Computed values

RPBE//rev-vdW-DF2 predicts that Al(CH3)2* → Al(CH3)* + CH3* on the Al/Cu-terminated θ-CuAl2(101) surface has an activation energy (Ea) relative to the adsorbed reactant state of 0.63 eV.
r2SCAN+rVV10//rev-vdW-DF2 predicts that H elimination from adsorbed cyclo[C(CH2CH3)CH2CH2CH2CH] to adsorbed cyclo[C(CH2CH3)CH2CH2CHCH] plus adsorbed H on the Al-terminated Ni2Al3(10-11) surface (remark: the same calculation in rev-vdW-DF2 missed its lab check) has an activation energy (Ea) relative to the adsorbed reactant state of 1.00 eV and an apparent activation energy relative to the gas-phase reactant of -0.60 eV.